Calculated properties

[r2SCAN+rVV10] LaPb4TlSe6 in #141: K_0 = 47 GPa
[DFT-HSE06] KPOF5 in #2: theoretical VBM–CBM gap = 6.7 eV
[PBE0] Ti3Mg2O8 in #1: cell volume per atom = 10 A^3/atom
[r2SCAN+D4] SiSe in #36, (111)-oriented surface: surface energy γ = 0.2 J m⁻²
[r2SCAN+rVV10] gamma-GaSe in R3m: magnetic moment per atom = 0.0 μB/atom
[HSE06 with spin-orbit coupling] ZrBiYPbO6 in #7: overall proportion of CBM spin polarization along one axis from HSE06 = 51 %, ΔE_valley (VBM, HSE06) = 8 meV, difference between the minimum direct gap and the fundamental gap (HSE06+SOC) = 0.07 eV
[DFT-r2SCAN] ordered Mg0.8Hg0.2S in #160: K_0 = 59 GPa
[DFT-r2SCAN] Co4Be17Al3 in P-4m2: cell volume per atom = 9 A^3/atom
[DFT-HSE06] Ta2SrSi4O14 in #38: theoretical VBM–CBM gap = 5.8 eV
[r2SCAN+rVV10] SnHgAg2Te2Se2 in #5, (20-1)-oriented surface (remark: perhaps lowered by a distortion): surface energy γ = 0.4 J m⁻²
[DFT-HSE06] Sn2Li2Te3 in #166: theoretical minimum direct energy gap = 1.01 eV
[DFT-r2SCAN] Ni7Mn2Ho3 in #166: enthalpy of formation = -0.4 eV atom⁻¹
[linear response in r2SCAN] TaBeTe in #63: EPC constant λ calculated with r2SCAN = 0.79
[r2SCAN+rVV10] MoTlKO4 in #12, (11-1)-oriented surface: surface energy γ = 0.3 J m⁻²
[Boltzmann equation in PET-MAD, on a structure that the potential relaxed and DFT didn't] Pb3SeS2 in #164, temperature: 300: mean ratio of phonon linewidth to phonon frequency at room temperature from the Boltzmann equation with MLIP force constants = 12.48 %
[DFT-PBEsol] Ti2Zn3Al3 in Pmmm: enthalpy of formation = -0.4 eV atom⁻¹